Calculated properties

At the r²SCAN level, SrMg2ZnGa (I4mm) shows a resistivity times mean free path along worst axis of 12.6 ×10⁻¹⁶ Ω m². According to r²SCAN, La₃Cu₂Sn₄ (No. 12) has a resistivity times mean free path along worst axis of 52.0 ×10⁻¹⁶ Ω m².